formula  symmetry  theory  Drude plasma energy ħΩ_p [eV]  rms Fermi velocity ⟨v_F²⟩^(1/2) [×10⁵ m/s]  ρλ [×10⁻¹⁶ Ω m²]  lowest plasma frequency ω_p [eV]  plasma frequency along the direction where it is highest [eV]  product of resistivity and electron mean free path along the most favourable axis [×10⁻¹⁶ Ω m²]
EuMnNH2  P4/mmm  r²SCAN  1.96  1.77  26.8  0.73  2.35  19.0
CaMg3Rh4  P4/mmm  r²SCAN  5.85  6.57  9.78  5.80  5.87  9.58
FeNi4Pt  C2/m  r²SCAN  5.63  4.96  9.73  5.49  5.87  8.97
Mg2RhAg  P4/mmm  r²SCAN  6.04  8.66  12.1  5.48  7.02  8.86
Sc3RhZn8  R3m  r²SCAN  2.48  3.02  26.0  1.53  2.83  19.9
Na2AcOsO6  P2_1/c  r²SCAN  1.19  1.47  56.9  1.09  1.28  52.4
La3RhSn  Amm2  r²SCAN  1.42  2.17  59.2  1.24  1.54  52.8
Cr5Ir6Si  Immm  r²SCAN  2.88  3.16  20.0  1.78  3.58  13.2